Computed values

Ba2MgPoO6 (space group #225) / HSE06 hybrid DFT / calculated bandgap 2.08 eV
Li4TlSbO6 (space group #12) / r2SCAN+rVV10 / calculated bandgap 1.95 eV
ThZrTe6 (space group Pm) / r2SCAN+rVV10 / calculated bandgap 0.18 eV
CaZnN (space group P4/nmm) / r2SCAN+rVV10 / calculated bandgap 0.00 eV
cubic RbSrCl3 / HSE06 hybrid DFT / calculated bandgap 6.00 eV
SrMgH4 (space group Cmc21) / HSE06 hybrid DFT / calculated bandgap 3.71 eV
HfSi2PoO8 (space group #119) / HSE06 with spin-orbit coupling / calculated bandgap 3.90 eV
In3Te2Se2 (space group P-3m1) / optB86b-vdW / calculated bandgap 0.00 eV
KCu5Te3 (space group #156) / r2SCAN+rVV10 / calculated bandgap 0.00 eV
CaNi2Ge2 (space group #139) / r2SCAN meta-GGA / calculated bandgap 0.00 eV
Ca3Bi2Cl12 (space group P312) / an optimally tuned hybrid with spin-orbit coupling / calculated bandgap 4.92 eV
hexagonal K3Sb / HSE06 hybrid DFT / calculated bandgap 0.98 eV [observed: band gap = 1.1 eV (hexagonal, n-type photocathode)]
NaLiO2 (space group P63/mmc) / HSE06 hybrid DFT / calculated bandgap 3.71 eV
LaWO4Cl (space group #62) / HSE06 hybrid DFT / calculated bandgap 4.80 eV
AuInGa (space group #216) / r2SCAN+rVV10 / calculated bandgap 0.00 eV
LiBiO2 (space group #72) / DD-r2SCANH with spin-orbit coupling / calculated bandgap 3.69 eV
Fe2TiSb (space group #225) / r2SCAN meta-GGA / calculated bandgap 0.00 eV
Cs2Cu(SH)S (space group C2/m) / HSE06 hybrid DFT / calculated bandgap 2.46 eV
ZnTiN2 (space group #26) / r2SCAN+rVV10 / calculated bandgap 2.53 eV
2H-LiNbS2 / r2SCAN+rVV10 / calculated bandgap 0.89 eV
CsSbO2 (space group C2/c) / HSE06 hybrid DFT / calculated bandgap 3.46 eV
ZnSnF6 (space group #148) / PBE0 / calculated bandgap 7.11 eV
Cu2HfI6 (space group #147) / HSE06 hybrid DFT / calculated bandgap 2.25 eV
CdInIO6 (space group P321) / HSE06+D3 / calculated bandgap 2.53 eV